Computed values

Q: What does rev-vdW-DF2//r2SCAN+rVV10 give for the reaction Hf* + CO(g) → Hf(CO)* at a top Hf atom (originally bonded to 6 F) on amorphous HfOF₂ model (A = 1.39 nm² per surface cell) (remark: not checked against measurements; a state may be metastable; one site of one small amorphous model)?
A: The energy of reaction for ligand uptake is -0.22 eV.

Q: What does rev-vdW-DF2//r2SCAN+rVV10 give for the reaction Ti(CH3COO)2* + CH3COOH(g) → Ti(CH3COO)3* + H* (on O) at a top Ti atom (originally bonded to 5 O) on clean anatase TiO₂(101) (A = 1.55 nm² per surface cell) (remark: not checked against measurements; a state may be metastable)?
A: The energy of reaction for ligand uptake is -0.89 eV.